Simulation summary

## Co3Ir [P63/mmc], (0001) surface, t_film = 4.1 Å
CHGNet 0.3.0 (machine-learned potential) results
surface energy: 1.52 J/m2

## MnFeO3 [R3c]
DFT-PBEsol results
remark: not the ground state
net moment: 1.40 μB/atom

## Ga2AlN2As [P3m1], neutral Al_Ga (4-fold site), 24 atoms per supercell
DFT (LDA) results
density of states within about 0.4 eV of the Fermi level: 0.172 states/eV per atom

## ordered LaSe0.75S0.25 [Pm-3m], I_S, substitution level 1/4
DFT-r2SCAN results
substitution energy: 2.18 eV